Simulation summary

At the PET-MAD, on structures that it relaxed and DFT didn't level, Hf2 N3 Ti2(31-1) surface in #12 (remark: on (31−1), with the saddle 0.08 eV below the gas) shows an Ea(H2(g) dissociative adsorption, MLIP//MLIP) of 0.00 eV.
According to PET-MAD, on structures that it relaxed and DFT didn't, Hf1 Te2(100) surface in #227 (remark: on (100), nearest to Te) has an Ea(H2(g) dissociative adsorption, MLIP//MLIP) of 1.04 eV.
According to PET-MAD, on structures that it relaxed and DFT didn't, Ni2 O3(01-12) surface in #167 (remark: on (01−12), next to Ni and O) has an Ea(H2(g) dissociative adsorption, MLIP//MLIP) of 0.60 eV, an energy of the H2 dissociation transition state, optimised and evaluated with a machine-learned interatomic potential of 0.60 eV and a MLIP energy of adjacent coadsorbed H2 fragments (MLIP-relaxed structures) of -0.53 eV.
According to PET-MAD, on structures that it relaxed and DFT didn't, Mg1 O4 Zn3(010) surface in #8 (remark: on (010), next to Mg and O) has an Ea(H2(g) dissociative adsorption, MLIP//MLIP) of 0.18 eV, a MLIP activation barrier Ea for dissociation of adsorbed H2 at MLIP-optimized geometries of 0.35 eV, an energy of the H2 dissociation transition state, optimised and evaluated with a machine-learned interatomic potential of 0.18 eV and a MLIP energy of adjacent coadsorbed H2 fragments (MLIP-relaxed structures) of 0.15 eV.
At the PET-MAD, on structures that it relaxed and DFT didn't level, the (110) surface of CeTc4P2 in P42/mnm (remark: on the Tc side of (110)) shows an Ea(H2(g) dissociative adsorption, MLIP//MLIP) of 0.00 eV.
According to PET-MAD, on structures that it relaxed and DFT didn't, the (100) surface of cubic TiS2 in Fd-3m (remark: on (100), nearest to S and Ti) has an Ea(H2(g) dissociative adsorption, MLIP//MLIP) of 0.77 eV, a MLIP activation barrier Ea for dissociation of adsorbed H2 at MLIP-optimized geometries of 0.83 eV, an energy of the H2 dissociation transition state, optimised and evaluated with a machine-learned interatomic potential of 0.77 eV and a MLIP energy of adjacent coadsorbed H2 fragments (MLIP-relaxed structures) of 0.68 eV.
According to PET-MAD, on structures that it relaxed and DFT didn't, C5 Hf4 Zr1(310) surface in #87 (remark: on (310), next to C and Hf) has an Ea(H2(g) dissociative adsorption, MLIP//MLIP) of 0.51 eV, an energy of the H2 dissociation transition state, optimised and evaluated with a machine-learned interatomic potential of 0.51 eV and a MLIP energy of adjacent coadsorbed H2 fragments (MLIP-relaxed structures) of 0.17 eV.